When BeHgS2 (P-4m2) is calculated with DFT (LDA), the ΔEf is -0.67 eV atom⁻¹.

We ran DFT-HSE06 on CdZn5S4Se2 (P3m1) and found that its second-order elastic constant C13 is 40.34 GPa, its second-order elastic constant C33 is 126.9 GPa, its second-order elastic constant C44 is 24.22 GPa, its Poisson's ratio from the Hill-averaged bulk and shear moduli is 0.312, its longitudinal sound speed in the polycrystalline material is 4.786 km/s and its polycrystalline shear wave velocity is 2.501 km/s.